We ran GGA-PBEsol on Hf4O2N3 (space group Cm, monoclinic) and found that its volume is 12.0 Å³/atom.
We ran r²SCAN on an Ag_V center in ilmenite-type CuVO3 (space group R-3, rhombohedral) (substitution level 1/8) (remark: doubtful: the moment doesn't fit the electron count, so bands are partly filled on this k-mesh) and found that its net spin moment of the cell is 0.891 μB and its largest spin moment on one atom is 0.495 μB.
When a Pb_Ag center in AgBi2O3F (space group P2_1/m, monoclinic) (substitution level 1/4) is calculated with SCAN+rVV10 (remark: doubtful: it includes the strain energy of another functional's geometry), the substitution energy is 0.15 eV.
When Pd5Au (space group Cmmm) is calculated with GGA-PBEsol, the bulk modulus is 199 GPa.
We ran SevenNet-l3i5 (machine-learned potential) on a neutral Mo_Ta center (site 4 of 5) in Ta7Mo (space group Pmmm, orthorhombic) (32-site supercell, μ_Mo at the Mo-rich limit) and found that its formation energy is -0.30 eV.
When a La_Ba center in Ba2WInO6 (space group Fm-3m, cubic) (substitution level 1/8) is calculated with r²SCAN, the lattice constant a is 8.248 Å, the mean distance from the doped site to its 12 nearest neighbours is 2.819 Å and the change in volume per atom is -0.524 %.
When a Co_Si center (site 7 of 8) in Si8Ge5Sn3 (space group Cm, monoclinic) (substitution level 1/16) is calculated with HSE06, the density of states within about 0.4 eV of the Fermi level is 0.075 states/eV per atom.
We ran LDA on CoNi2Ir (space group P4/mmm) (remark: doubtful: it includes the strain energy of another functional's geometry) and found that its energy of mixing from CoIr3 and CoNi3 in the Pm-3m structure is 49.42 meV/atom.
When a P_Sb center in Ba2MgSbO6 (space group Fm-3m, cubic) (substitution level 1/4) is calculated with GGA-PBEsol (remark: doubtful: the average over energy may be far from the value at the Fermi level itself, and can even change the other way), the density of states within about 0.4 eV of the Fermi level is 0.546 states/eV per atom.
When an Ag_Rh center in Y4RhAl (space group F-43m, cubic) (substitution level 1/4) is calculated with PET-OMat-S (machine-learned potential), the substitution energy is 1.58 eV.
We ran HSE06+D3(BJ) on a neutral I vacancy (site 2 of 2) in SnI2O6F2 (space group P21) (44-atom cell) and found that its calculated gap between filled and empty levels is 3.211 eV, its net spin moment of the cell is 1 μB and its largest spin moment on one atom is 0.347 μB.
We ran GGA-PBEsol on the (110) face of NbNiCuAl (space group F-43m, cubic) (10.6 Å slab) and found that its surface energy is 2.03 J/m2.